We ran r2SCAN+rVV10 on the reaction Ga-O + NH3 → Ga-NH2 + H-O of one molecule with one Ga-O bond in non-crystalline InGaZnO4 (at one 1.85 Å bond picked for a low product, with the attacked Ga bonded to 5 O, and the leaving O to 1 Ga and 2 In at angles of 97° and 150° to the bond, at the transition state) (remark: a learned potential made the glass; other bonds change too; the attacked bond doesn't fully break) and found that its net Bader charge of the gallium atom under attack is 1.94 e, its Bader charge q(O) of the leaving atom is -1.31 e, its q_Bader(N of the molecule) is -1.40 e and its Bader charge on the transferred H atom is 0.53 e.
We ran r2SCAN+rVV10 on the reaction Ga-O + H2 → Ga-H + H-O of one molecule with one Ga-O bond in non-crystalline Ga2O3 (at one 1.84 Å bond picked as typical, with the attacked Ga bonded to 5 O, and the leaving O to 3 Ga at angles of 99° and 129° to the bond, with the molecule beside it, before it reacts) (remark: a learned potential made the glass) and found that its net Bader charge of the gallium atom under attack is 1.94 e, its Bader charge q(O) of the leaving atom is -1.28 e, its QTAIM charge of the molecule's attacking H atom is 0.03 e and its Bader charge on the transferred H atom is -0.03 e.